First-principles data

| formula | space group | system | measured | method | remark | theoretical band gap [eV] |
|---|---|---|---|---|---|---|
| monoclinic SiH$_4$ | C2/c, No. 15 | - | - | HSE06+D3 | - | 7.55 |
| trigonal ordered Mg$_{0.5}$Cd$_{0.5}$S | P3m1, No. 156 | +2% biaxial strain in the (10-10) plane | - | B3PW91 | - | 3.19 |
| Ag5Li4 | I4/mmm | on the lattice of Ag5Cu4 | - | r2SCAN | - | 0.00 |
| Cu2Al3 | P-3m1 | +2.4% uniaxial strain along [1-100], other dimensions held | - | MGGAC | - | 0.00 |
| tetragonal HgTiPt$_6$ | P4/mmm, No. 123 | - | - | PBEsol | - | 0.00 |
| copper zinc germanium sulfide | No. 40 | biaxially strained by -3% in the (001) plane | unstrained Cu2ZnGeS4 (phase not stated): band gap = 2.0 eV (direct) | optB88-vdW | doubtful: the result may owe much to the strain of another method's geometry | 0.29 |
| monoclinic KOsOCl$_4$ | C2/m, No. 12 | +1.6% uniaxial strain along [010] | - | r²SCAN+D3(BJ) | - | 0.00 |
| Ca2Pt2GaSn3 | Cm | - | - | HISS+SOC | - | 0.00 |